Task: estimate the HSEsol result for YScN2(110) surface (space group I41/amd) (film thickness 16.6 Å).
Answer: calculated Eg^dir 1.536 eV

Q: What does DFT (LDA) give for InAlBP3 (space group Pmn21)?
A: The calculated Eg^dir is 0.407 eV.

Q: What does HISS give for the (110) surface of Sc4SbBi3 (space group P2/c) (10.6 Å film) (remark: doubtful)?
A: The calculated Eg^dir is 0.348 eV.

Task: estimate the DFT (r2SCAN) result for MgZn2N2(10-11) surface (space group P-3m1) (film thickness 10.2 Å).
Answer: calculated Eg^dir 0.545 eV

Task: estimate the MS1 result for lithium ozonide(100) surface (space group Imm2) (film thickness 5.4 Å).
Answer: calculated Eg^dir 1.114 eV

Q: What does DFT (r2SCAN) give for MgTl2Cl4(010) surface (space group C2/m) (film thickness 9.5 Å)?
A: The calculated Eg^dir is 3.959 eV.

Q: What does hybrid DFT (HSE06) give for ordered CdS0.4Te0.6(100) surface (space group Imm2) (film thickness 8.8 Å)?
A: The calculated Eg^dir is 2.347 eV.

Task: estimate the HSE03+SOC result for CaCuSb(11-20) surface (space group P63/mmc) (film thickness 6.6 Å).
Answer: calculated Eg^dir 0.959 eV

Task: estimate the DFT (PBEsol) result for SrAuP(11-20) surface (space group P-6m2) (film thickness 4.3 Å).
Answer: calculated Eg^dir 0.279 eV

Q: What does hybrid DFT (HSE06) give for Ba2PdPH(010) surface (space group P21/m) (film thickness 8.8 Å)?
A: The calculated Eg^dir is 1.620 eV.

Task: estimate the hybrid DFT (HSE06) result for KCuSe (space group P63/mmc).
Answer: calculated Eg^dir 1.301 eV

Q: What does DFT (PBEsol) give for the (100) surface of BaCuSeF (space group P4/nmm) (4.2 Å film)?
A: The calculated Eg^dir is 0.967 eV.
Experiment gives BaCuSeF (P4/nmm) a band gap of 3.0 eV (298 K, bulk, undoped).

Q: What does HSE06+D3(BJ) give for a nanosheet of HBiSe2O6 (space group Cmc21) (1 ML)?
A: The calculated Eg^dir is 5.130 eV.

Q: What does optPBE-vdW give for Sn2PtSe6 (space group C2/m)?
A: The calculated Eg^dir is 0.932 eV.

Q: What does hybrid DFT (HSE06) give for CsPdBr3 (space group C2/m)?
A: The calculated Eg^dir is 2.706 eV and the hole effective mass (harmonic mean over directions) is 2.080 m_0.

Q: What does hybrid DFT (HSE06) give for RaBiO2I (space group Cmcm)?
A: The calculated Eg^dir is 4.103 eV.